Formula, Symmetry, System, Method, Result
monoclinic Ag5GeO4, P21/c, -, HSE06, formation energy -0.55 eV per atom
cubic ordered In0.75Ga0.25P, P-43m, Cr_Ga defect, "r2SCAN, against HSE06's band edges", depth of the donor charge transition level from the CBM 1.17 eV; acceptor ionization energy 1.00 eV; deepest defect level measured from the nearest band edge 0.57 eV